Computed values

compound  system  functional  remark  core-level Ru 3d5/2 binding-energy shift (relative to the substrate's own line) [eV]  initial-state part of the Ru 3d5/2 shift (relative to the substrate's own line) [eV]  final-state (screening) part of the Ru 3d5/2 shift (relative to the substrate's own line) [eV]
bare RuAl(110)  surface Ru atom (bonded to H, 6 Al and 4 Ru; level with the adsorbate-free surface's top heavy atom; one of 2 alike) beside reacted SiH3(NMe2) (split into C2H7NSi (on Al and Ru) and 2 × H (on Ru)), coverage 1.00 per nm²  r2SCAN ΔSCF on r2SCAN+rVV10 geometries  its lab check passed, but had no case like this; other products may be lower  -0.02  0.10  -0.12